compound	space group	system	method	formation energy [eV]
KCdSbCl6	P312, trigonal	neutral Sb_i, 27-atom cell, from the pure elements	DFT-r2SCAN	1.95
Hf2Ru6C	Fm-3m, cubic	neutral Ru_Hf, 36-atom cell, from the pure elements	r2SCAN+SOC	2.03